compound	symmetry	method	calculated smallest direct gap [eV]
MgZn$_3$Se$_2$Te$_2$	Cm	DD-r2SCANH	2.274
MgCd$_2$O$_3$	Immm	r2SCAN0	3.488